compound & space group & functional & mean distance from Te to its 5 nearest neighbours [Å] & mean distance from Se to its 5 nearest neighbours [Å] \\
\hline
Nb9Te4Se2 & C2/m & r2SCAN+D3(BJ) & 2.889 & 2.701 \\